Simulation summary

LaRhIn [P6̄2m, hexagonal] was studied in r2SCAN, where its net spin moment equals 0.00 μB/atom.

Within HSE06, Cr2(PO4)(P2O7) [Cc] (remark: the magnetic order is undecided) is found to have a net spin moment of 0.31 μB/atom.

Al₂CTe [I4̄2d, tetragonal] was studied in r2SCAN, where its net spin moment equals 0.00 μB/atom.

Within r2SCAN, Mn₂As [P4/nmm, tetragonal] (remark: the magnetic order is undecided) is found to have a net spin moment of 0.00 μB/atom.

Within r2SCAN, Co₂N [Pnnm, orthorhombic] is found to have a net spin moment of 0.00 μB/atom.

Within r2SCAN, Ti₄Mn₃Pt [Im3̄m, cubic] is found to have a net spin moment of 0.40 μB/atom.

Within r2SCAN, ScZr₆N₈ [Fm3̄m, cubic] is found to have a net spin moment of 0.00 μB/atom.

BaLaF₅ [C2/c, monoclinic] was studied in r2SCAN+rVV10, where its net spin moment equals 0.00 μB/atom.

Within r2SCAN, Zr₄CuGe [P4/mcc, tetragonal] is found to have a net spin moment of 0.00 μB/atom.

Na₄AgCl₅ [Immm, orthorhombic] was studied in r2SCAN+rVV10, where its net spin moment equals 0.00 μB/atom.

Ag₂MgSnS₄ [P4̄2m, tetragonal] was studied in r2SCAN, where its net spin moment equals 0.00 μB/atom.

Ba₃Ti₃O₆(BO₃)₂ [P6̄2m, hexagonal] was studied in r2SCAN, where its net spin moment equals 0.00 μB/atom.

Within r2SCAN+rVV10, Hf(CN₂)₂ [Pbcn, orthorhombic] is found to have a net spin moment of 0.00 μB/atom.

Within r2SCAN, K2NiF4-type Ca2GeO4 [I4/mmm] is found to have a net spin moment of 0.00 μB/atom.

Within r2SCAN+rVV10, K₂ZnTe₂ [P4̄m2, tetragonal] is found to have a net spin moment of 0.00 μB/atom.

Within r2SCAN+rVV10, Nd₅SbTe₄ [I4/m, tetragonal] (remark: 4f moments left out) is found to have a net spin moment of 0.00 μB/atom.

Within r2SCAN+rVV10, Mg₃(BO₃)(OH)₂F [P2₁/m, monoclinic] is found to have a net spin moment of 0.00 μB/atom.

Within HSE06, Os₂Ge₃ [P4̄c2, tetragonal] is found to have a net spin moment of 0.00 μB/atom.

Within r2SCAN, MgMnAl [Imma, orthorhombic] is found to have a net spin moment of 0.00 μB/atom.

Within r2SCAN, CsCl-type CaPd [Pm3̄m, cubic] is found to have a net spin moment of 0.00 μB/atom.

Within r2SCAN+rVV10, MgIn₂Se₂S₂ [R3̄m, rhombohedral] is found to have a net spin moment of 0.00 μB/atom.

Within optB86b-vdW, GaSI [Pca2₁, orthorhombic] is found to have a net spin moment of 0.00 μB/atom.

CuHfF₆ [C2/m, monoclinic] was studied in r2SCAN+U, where its net spin moment equals 0.00 μB/atom.

Mg₃PN [Pm3̄m, cubic] was studied in r2SCAN+rVV10, where its net spin moment equals 0.00 μB/atom.